DFT results

Compound  Symmetry  Case  Method  Remark  Result
amorphous Ta2O5 surface bearing 4.7 OH groups per nm²  -  reaction O-H* + HfCp(NMe2)3 → O-Hf(C5H5)(NMe2)2* + HNMe2 (HfCp(NMe2)3 = (cyclopentadienyl)tris(dimethylamido)hafnium), simulation cell cross-section 1.27 nm²  optB88-vdW//r2SCAN+rVV10  not checked against measurements; one patch of a glass that a learned potential made; the slab has a lower form  energy of the adsorbed products relative to the separated reactants -2.81 eV; overall energy change of reaction from isolated reactants to isolated products -1.82 eV; ΔEr for non-interacting reactants going to non-interacting products, with the surface annealed -1.93 eV; E_des of the gaseous product 0.99 eV
free-standing (100) film of 7 cation layers cut from body-centred tetragonal (P42/mnm) GaN  -  indices based on a 5.5 × 5.5 × 3.2 Å unit cell, bare surfaces  r2SCAN+rVV10  this method missed its lab check  cation interlayer relaxation Δd_1,2 vs. bulk (counted from the surface inward, top and bottom averaged) -4.3 %; cation interlayer relaxation Δd_2,3 vs. bulk (counted from the surface inward, top and bottom averaged) -1.0 %; cation interlayer relaxation Δd_3,4 vs. bulk (counted from the surface inward, top and bottom averaged) -0.4 %
bare C54 TiSi2(001) surface  -  reaction aniline → NHPh* + H* (by N-H scission, with further changes of bonds), simulation cell cross-section 1.57 nm²  rev-vdW-DF2//r2SCAN+rVV10  not checked against measurements; other bonds change too; the slab has a lower form  energy of the adsorbed products relative to the separated reactants -1.55 eV
monoclinic HfO2  -  F_O-H_i complex, charge -1, spin 1/2, on the O site with 3 Hf at a mean 2.08 Å, about C1 symmetry, nucleus: F with 1 H at 2.14 Å and 3 Hf at 2.18 to 2.27 Å, part of the defect, 2.19 Å from the atom with the most spin  r2SCAN on HSE06 geometries  this charge is never the stable one  net unpaired spin inside the atomic Voronoi polyhedron 0.007 electrons
decomposition of adsorbed Al(CH2CHCH2)Cl to adsorbed AlCl and adsorbed CH2CHCH2 on Al/Rh-terminated RhAl(110)  -  -  rev-vdW-DF2  -  transition-state Al–C bond length for the bond being broken 2.85 Å; magnitude of the TS imaginary frequency with the slab atoms held fixed 95 cm-1; Bader charge on the adsorbate in the transition state (net) 0.26 e; ΔE_ZPE‡ for the forward reaction -0.01 eV
elementary step CH2CN* + * → CHCN* + H* on Ni(111)  -  -  r2SCAN+rVV10//rev-vdW-DF2  not checked against measurements  energy of reaction with all species adsorbed separately 0.16 eV
amorphous InZnO_x (In/Zn = 5/1)  -  O atom (bonded to 3 In and 1 Zn; 3.12 Å from the defect) at an O vacancy holding two H (charge +2; as one H on metal and a hydroxyl; the missing O was bonded to 4 In and 1 Zn; nearest metals Zn at 2.0 Å, In at 2.3 Å, In at 2.6 Å, In at 2.7 Å and In at 2.8 Å)  r²SCAN  not checked against measurements; a learned potential made the glass; without the cell's charged background, about 0.2 eV higher per unit of positive charge; with the core hole its sign may differ  initial-state O 1s core-level binding energy shift relative to the O average in the defect-free film 0.32 eV; initial-state chemical shift of the O 1s XPS binding energy from the same atom's defect-free value 0.07 eV
ZnGaInO4  No. 10  Mn_Ga center, Ga and Zn ordered in rows, charge +1, spin 3/2, about Cs symmetry, nucleus: Ga with 5 O at 1.86 to 2.17 Å, 3.36 Å from the atom with the most spin, mean of 2 alike  HSE06  -  nuclear quadrupole coupling constant (NQCC) of gallium-69 10.7 MHz; quadrupole asymmetry parameter 0.88; net unpaired spin inside the atomic Voronoi polyhedron 0.007 electrons; integrated s spin density inside the atomic PAW sphere 0.004 electrons; net p-electron spin within the atom's projector augmented-wave sphere 0.005 electrons; atomic d spin population ρd (PAW sphere) 0.001 electrons